DFT results

V3Mo2 [R-3m]
functional: WC
density of states within about 0.2 eV of the Fermi energy: 0.856 states/eV per atom

YB2C2 [I4/mcm]
functional: TASK
density of states within about 0.2 eV of the Fermi energy: 0.145 states/eV per atom

Pd4AuSn [C2/m], (110) surface, 10.7 Å film
functional: DFT-PBEsol
density of states within about 0.2 eV of the Fermi energy: 0.463 states/eV per atom

V3C (100) surface [Pmmn], 10.4 Å thin film
functional: r2SCAN+D3(BJ)
density of states within about 0.2 eV of the Fermi energy: 1.023 states/eV per atom

V3Mo2Ru [P4/mmm]
functional: MGGAC
density of states within about 0.2 eV of the Fermi energy: 0.656 states/eV per atom

Ba2Ga3Si (11-20) surface [P-6m2], 8.6 Å thin film
functional: DFT-PBEsol
density of states within about 0.2 eV of the Fermi energy: 0.611 states/eV per atom

SrCaPtAl (11-20) surface [R3m], 6.5 Å thin film
functional: DFT-PBEsol
remark: doubtful
density of states within about 0.2 eV of the Fermi energy: 0.873 states/eV per atom

CaRh2GaSi (100) surface [P4/nmm], 6.2 Å thin film
functional: SOGGA
density of states within about 0.2 eV of the Fermi energy: 0.449 states/eV per atom

Ti4IrRh [P4/mmm], (101) surface, 5.8 Å film
functional: optB88-vdW
density of states within about 0.2 eV of the Fermi energy: 1.072 states/eV per atom

Ir2Pt [P-3m1], (0001) surface, 13.4 Å film
functional: r2SCAN+SOC
density of states within about 0.2 eV of the Fermi energy: 1.325 states/eV per atom

Ti2NbSi6 (001) surface [C222], 19.7 Å thin film
functional: r2SCAN+D3(BJ)
density of states within about 0.2 eV of the Fermi energy: 0.401 states/eV per atom

RuRh3 [Pm-3m]
functional: hybrid DFT (HSE06)
density of states within about 0.2 eV of the Fermi energy: 0.941 states/eV per atom
Fermi velocity averaged over the Fermi surface: 6.150 10⁵ m/s

Ag3In [Pmmn]
functional: TM
density of states within about 0.2 eV of the Fermi energy: 0.316 states/eV per atom

SrNiSi2 (11-20) surface [R3m], 3.9 Å thin film
functional: mBEEF
density of states within about 0.2 eV of the Fermi energy: 0.521 states/eV per atom

Zr4CoAg (110) surface [P4/mmm], 6.8 Å thin film
functional: DFT-PBEsol
density of states within about 0.2 eV of the Fermi energy: 1.398 states/eV per atom
spin polarisation of the electronic states near the Fermi level: 10.49 %
largest local spin magnetic moment μ_spin: 0.661 μB

Ni3Ge (100) surface [Pmmn], 8.1 Å thin film
functional: DFT (r2SCAN)
density of states within about 0.2 eV of the Fermi energy: 0.956 states/eV per atom

CuAl2Se4 (101) surface [I-42m], 19.1 Å thin film
functional: hybrid DFT (HSE06)
density of states within about 0.2 eV of the Fermi energy: 0.500 states/eV per atom

LaZn2GaGe (100) surface [Imm2], 8.5 Å thin film
functional: DFT (r2SCAN)
remark: doubtful
density of states within about 0.2 eV of the Fermi energy: 0.441 states/eV per atom

Pt3Sb2 [Ibam]
functional: DFT-PBEsol
density of states within about 0.2 eV of the Fermi energy: 0.307 states/eV per atom

ZrCu2Ga [Fm-3m]
functional: DFT (LDA)
density of states within about 0.2 eV of the Fermi energy: 0.300 states/eV per atom
Fermi velocity averaged over the Fermi surface: 7.402 10⁵ m/s

MnFeGe (010) surface [Pmmn], 3.8 Å thin film
functional: DFT (LDA)
remark: doubtful
density of states within about 0.2 eV of the Fermi energy: 1.188 states/eV per atom
spin polarisation of the electronic states near the Fermi level: -47.68 %

Hf4MoGe3 (100) surface [I4/mcm], 10.4 Å thin film
functional: hybrid DFT (HSE06)
density of states within about 0.2 eV of the Fermi energy: 0.703 states/eV per atom

ZrTiCoPd, (110) film, roughly 8 angstroms thick, using the ordered phase's crystallographic axes
functional: DFT (LDA)
density of states within about 0.2 eV of the Fermi energy: 0.911 states/eV per atom

inverse Heusler Mn2CoGa [F-43m], (110) surface, 4.0 Å film
functional: HISS
density of states within about 0.2 eV of the Fermi energy: 0.267 states/eV per atom
spin polarisation of the electronic states near the Fermi level: 21.46 %
largest local spin magnetic moment μ_spin: 4.332 μB